* rock-salt lutetium monosulfide, (110) face, 11.3 Å film: PBEsol work function φ 3.11 eV
* Au (space group I4/mmm), (001) surface, 5.7 Å film: PBEsol work function φ 4.90 eV; vs expt.: Au (fcc, Fm-3m): work function 5.47 eV (single crystal, (001) face)
* SrAg2AlSb (space group I4mm), (100) surface, 6.7 Å film: PBE work function φ 3.16 eV
* PdAuSn8, (010) film, about 12 Å thick (on the ordered crystal's own axes), with Ge for the outermost Sn: r2SCAN work function φ 4.51 eV